First-principles data

r2SCAN+rVV10 gives the reaction O-H* + Ru(EtCp)(NC4H4) → O-Ru(EtCp)* + pyrrole (Ru(EtCp)(NC4H4) = (ethylcyclopentadienyl)(pyrrolyl)ruthenium) at a full inhibitor layer of (dimethylamino)trimethylsilane (bound by SiMe3(NMe2) + H* → SiC3H9* + C2H7N; 0.7 per nm²) on SiOCH model surface of methylated a-SiO₂ (2.8 Si-CH₃/nm², 1.4 OH/nm²) (1.45 nm² periodic slab model) (remark: not checked against measurements; from a constrained structure, not a true saddle; one patch of a glass that a learned potential made; the slab may have a lower form; the true top may be higher) an ETS relative to the separated reactants of 0.43 eV, an activation energy from the adsorbed state of 1.11 eV and an inhibitor-induced shift in transition-state energy (inhibited minus uninhibited surface, each at its best site) of 0.28 eV.